According to HSE06 ΔSCF on r2SCAN geometries, interstitial In in InGaZnO4 (space group P2/m) (Ga and Zn ordered in rows, charge +3, on the In site with 6 O at 2.17 to 2.23 Å, atom: Zn with 4 O at 1.92 to 2.03 Å, 1 Zn at 2.36 Å and 1 In at 2.90 Å, part of the defect) (remark: such values missed their lab check, which had only other elements) has an E_B(Zn 2p) − E_B(Zn 2p, perfect crystal) of 1.62 eV.